Calculated properties

Task: estimate the rev-vdW-DF2 result for PH3 adsorbed on Al-terminated θ-CuAl2(001).
Answer: shortest bond from adsorbate P to surface Al 2.54 Å and longest P-H bond length within the adsorbate 1.43 Å

Q: What does rev-vdW-DF2 give for PF₃/RuAl(100) (Al-terminated, Al precoverage 7.4 nm⁻²) (surface cell area 1.07 nm²)?
A: The shortest bond from adsorbate P to surface Al is 2.52 Å and the F-P bond length within the adsorbate is 1.58 Å.